First-principles data

r²SCAN with HSE06 band edges gives H vacancy in cotunnite-type CaH2 in Pnma (site 4c at 0.36 0.25 0.43, in the growth that favours it most) (remark: further charges may be stable) a formation energy for EF in the middle of the band gap of -0.29 eV.
r²SCAN with HSE06 band edges gives hydrogen at an interstitial site in InScF₄ in C2/c, No. 15 (in the growth that favours it most) a formation energy for EF in the middle of the band gap of 1.79 eV.
r²SCAN with HSE06 band edges predicts that a silicon interstitial in Cu₂SiS₃ in Cmc2₁, No. 36 (in the growth that favours it most) has a formation energy for EF in the middle of the band gap of 3.36 eV.
r²SCAN with HSE06 band edges predicts that lithium replacing calcium in TiSc₂CaO₆ in R3, No. 146 (in the growth that favours it most) has a formation energy for EF in the middle of the band gap of -0.37 eV.
r²SCAN with HSE06 band edges predicts that zinc on the selenium site in sphalerite zinc selenide (in the growth that favours it most) has a formation energy for EF in the middle of the band gap of 2.54 eV.
r²SCAN with HSE06 band edges predicts that cerium replacing sodium in BeNa₂B₂O₅ in C2/c, No. 15 (in the growth that favours it most) has a formation energy for EF in the middle of the band gap of 0.59 eV.
r²SCAN+rVV10 with HSE06 band edges gives a strontium interstitial in Al₂Sr₃As₄ in C2/c, No. 15 (in the growth that favours it most) a formation energy for EF in the middle of the band gap of 3.19 eV.
r²SCAN+rVV10 with HSE06 band edges predicts that a vacancy on the scandium sublattice in ScAuSrTe₃ in P2₁/m, No. 11 (in the growth that favours it most) has a formation energy for EF in the middle of the band gap of 1.23 eV.
r²SCAN with HSE06 band edges predicts that titanium on the germanium site in Ti₃Y₄GeO₁₄ in R3̄m, No. 166 (in the growth that favours it most) (remark: further charges may be stable) has a formation energy for EF in the middle of the band gap of 0.15 eV.
r²SCAN with HSE06 band edges gives a phosphorus interstitial in chalcopyrite GaInP₂ (in the growth that favours it most) a formation energy for EF in the middle of the band gap of 3.21 eV.
r²SCAN with HSE06 band edges gives fluorine replacing oxygen in melilite-type strontium zinc silicate (site 4e at 0.36 0.86 0.74, in the growth that favours it most) a formation energy for EF in the middle of the band gap of 0.56 eV.
r²SCAN+rVV10 with HSE06 band edges predicts that interstitial Se in Mg2In2Se5 in P-3m1 (in the growth that favours it most) has a formation energy for EF in the middle of the band gap of 1.42 eV.
r²SCAN with HSE06 band edges predicts that magnesium replacing aluminum in Al₃GaN₄ in Cm, No. 8 (site 2a at 0.75 0 0.08, in the growth that favours it most) (remark: further charges may be stable) has a formation energy for EF in the middle of the band gap of 0.55 eV.
r²SCAN with HSE06 band edges predicts that holmium replacing calcium in Ca₃SrGe₂ in Pmc2₁, No. 26 (site 2a at 0 0.33 0.37, in the growth that favours it most) has a formation energy for EF in the middle of the band gap of -0.07 eV.
r²SCAN with HSE06 band edges gives hydrogen at an interstitial site in rutile titanium dioxide (in the growth that favours it most) (remark: further charges may be stable) a formation energy for EF in the middle of the band gap of -0.15 eV.
r²SCAN with HSE06 band edges predicts that Bi on Pb's site in Pb4ZrTi3O12 in I4mm (in the growth that favours it most) (remark: further charges may be stable) has a formation energy for EF in the middle of the band gap of -0.06 eV.
r²SCAN+rVV10 with HSE06 band edges gives F on Te's site in Zn4TeSe3 in R3m (in the growth that favours it most) a formation energy for EF in the middle of the band gap of 0.96 eV.
r²SCAN with HSE06 band edges gives interstitial H in AgZnPO4 in P21 (in equilibrium with the phases into which the crystal would decompose) a formation energy for EF in the middle of the band gap of 1.08 eV.
r²SCAN with HSE06 band edges predicts that iron replacing gallium in AlGaSrS₄ in P4/nbm, No. 125 (in the growth that favours it most) has a formation energy for EF in the middle of the band gap of 0.30 eV.
r²SCAN with HSE06 band edges predicts that Cd on Zn's site in Cd3ZnS4 in P-43m (in the growth that favours it most) has a formation energy for EF in the middle of the band gap of -0.02 eV.
r²SCAN+rVV10 with HSE06 band edges gives gallium on the indium site in luzonite-type Ga₃InAs₄ (in the growth that favours it most) (remark: Its formation energy is below zero at every Fermi level, so either the crystal takes up this defect in bulk, or a competing phase that would limit it isn't listed) a formation energy for EF in the middle of the band gap of -0.16 eV.
r²SCAN+rVV10 with HSE06 band edges predicts that bismuth on the oxygen site in Bi₂Ba₄O in I4mm, No. 107 (in the growth that favours it most) (remark: further charges may be stable) has a formation energy for EF in the middle of the band gap of 2.79 eV.
r²SCAN with HSE06 band edges gives a vacancy on the silicon sublattice in RuSi₄P₄ in P1, No. 1 (site 1a at 0.84 0.97 0.69, in the growth that favours it most) (remark: further charges may be stable) a formation energy for EF in the middle of the band gap of 3.10 eV.
r²SCAN with HSE06 band edges gives an oxygen interstitial in LuNbO₄ (lutetium niobate) in P2/c, No. 13 (in the growth that favours it most) a formation energy for EF in the middle of the band gap of 2.65 eV.